Computed values

formula  symmetry  system  functional  remark  result
hexagonal CoP2W(11-20) surface  P63/mmc, hexagonal  8.2 Å thick film  optB86b-vdW  -  electronic DOS in a window of about ±0.2 eV centered on the Fermi energy 0.679 states/eV per atom
tetragonal Cu4GeP3Sr2  P-4m2, tetragonal  neutral vacant Cu site (Vac_{Cu}) (site 2 of 3), 40-atom supercell, referenced to the pure elements  r2SCAN+SOC  doubtful: it includes the strain energy of another functional's geometry  formation energy 0.8 eV
tetragonal Cl4Cs2I2Tc  I4/mmm, tetragonal  neutral vacant Cs site (Vac_{Cs}), 36-atom simulation cell  LDA  -  electronic DOS in a window of about ±0.4 eV centered on the Fermi energy 0.885 states/eV per atom
monoclinic Ge2In2O7  -  Pt substituting for In (Pt_{In}), sublattice concentration 1/6  mBEEF  doubtful: it includes the strain energy of another functional's geometry  ΔE_sub 5.1 eV
tetragonal As4BeCdGe2  I-4, tetragonal  -  PBEsol  -  formation energy per atom -0.1 eV per atom
Al3NiSc3Si2  -  (10-10)-oriented film, ≈11-Å-thick layer with the outermost Sc substituted by Mg, indices in the ordered crystal's lattice basis  mBEEF  -  vacuum work function 4.0 eV
CsICl6  R-3m  -  PBEsol  -  Debye temperature (elastic) 107.9 K
monoclinic Ga4Pd4Y3  C2/m, monoclinic  Pb substituting for Ga (Pb_{Ga}), sublattice concentration 1/12  r2SCAN  -  lattice constant a 8.234 Å; lattice parameter b 14.30 Å; unit cell dimension c 4.181 Å; ⟨d⟩ from the doped site to its 10 NNs 2.983 Å; per-atom volume change ΔV/V0 1.934 %